Calculated properties

| Crystal | Symmetry | Theory | Remark | Hole effective mass m$_h$* harmonically averaged over directions [mₑ] |
|---|---|---|---|---|
| BaMg$_3$Ge$_8$O$_{20}$ | Pm | mBJ | doubtful | 3.073 |